When cleavage through a sheet of Cu on Mo sites in the (001) plane of MoSi2 [I4/mmm] (C11b structure, 2.44 Cu per nm² or 1 per 4 primitive cells of the plane, neutral cell, cut between atomic planes 1.33 Å apart, with Si outermost on both sides) is calculated with RPBE on rescaled r²SCAN geometries (remark: not checked against measurements), the E_seg per Cu atom (bulk → relaxed cleavage surface, negative values weaken cohesion) is -1.96 eV, the relaxed (W_sep − W_sep,pure)/W_sep,pure is -17.4 % and the ideal work of separation to form two relaxed surfaces is 3.59 J m-2.
We ran DFT-r2SCAN on an In atom (with a share of the trapped electrons; neighbours O at 2.10, 2.19, 2.20 and 2.30 Å; nearest metal Zn at 2.87 Å; 1.86 Å from the defect) at an O vacancy (charge 0; the missing O was bonded to 1 In, 1 Ga and 2 Zn; nearest metals Zn at 1.8 Å, In at 1.9 Å, Zn at 1.9 Å, Ga at 2.5 Å and Zn at 3.4 Å) in amorphous indium gallium zinc oxide with an atomic ratio of In:Ga:Zn = 1:1:2 (remark: a learned potential made the glass) and found that its Δns in the atomic sphere relative to the same atom without the defect is 0.07.
When gaseous CrCl (name: chromium monochloride) is calculated with binary-encounter-Bethe (BEB) theory on G0W0 levels//ωB97X-D3(BJ) (remark: not checked against measurements), the maximum total EI cross section is 8.53 Å² and the E(σ_max) for electron-impact ionization is 72 eV.
We ran RPBE on near-interface O vacancy in GeO2/Ge(001) (5.1 Å into the amorphous GeO2 from interface 2, total charge 0, reaction: Ge-Ge + H2O → Ge-OH + H-Ge) (remark: one path at one site in one model; may include a change elsewhere in the stack; not checked against measurements) and found that its EIS relative to neutral site + H2O(g) is 0.11 eV and its energy change from the isolated neutral site and gaseous H2O to the final state is -0.21 eV.
We ran r²SCAN on HSE06 geometries on the Mg-Cu pair (Mg_Zn–Cu_Zn) in zincite (zinc oxide) (charge 0, spin 1/2, about C1 symmetry, nucleus: O with 3 Zn at 1.96 Å and 1 Cu at 2.04 Å, 2.04 Å from the atom with the most spin) and found that its eQV_zz/h at the ¹⁷O nucleus is 0.94 MHz and its net unpaired spin inside the atomic Voronoi polyhedron is 0.024 electrons.
We ran DFT-r2SCAN on a freestanding 0.76-nm-thick (111)-oriented thin film of cobalt monosilicide [P213, cubic] (asymmetric 12-layer slab, Co-terminated top cut 0.71 Å above the underlying Si layer, ordered F adlayer of 3 atoms nm⁻² on top) (remark: this method missed its lab check on elements' work functions; magnetic here, unlike the bulk, perhaps spuriously) and found that its (Φ_top + Φ_bottom)/2 is 5.12 eV.
We ran HISS on oxygen interstitial defect in amorphous In-Ga-Zn oxide of metal composition In:Ga:Zn = 2:3:1 (site adopting a peroxide structure at charge 0, where one O sits 1.90 Å from Ga and 2.16 Å from In, and the other 1.94 Å from Ga and 2.18 Å from Zn) (remark: a learned potential made the glass; not checked against measurements, and a related check on crystals missed; a single hole may be bound too weakly; one site in one model; includes a lasting rearrangement of the glass) and found that its (0/-) CTL below the CBM is 1.21 eV, its (-/2-) CTL below the CBM is 2.38 eV, its (0/-) CTL above the VBM is 2.36 eV and its (-/2-) CTL above the VBM is 1.19 eV.
When Hf on Al's site next to a vacancy of Al in wurtzite AlN [P63mc] (charge +1, spin 3/2, about Cs symmetry, nucleus: Al with 4 N at 1.85 to 1.89 Å, 3.82 Å from the atom with the most spin, mean of 2 alike) is calculated with DD-PBE0 on HSE06 geometries (remark: the ground state is unsure), the ²⁷Al quadrupolar coupling constant is -5.93 MHz and the net unpaired spin inside the atomic Voronoi polyhedron is 0.000 electrons.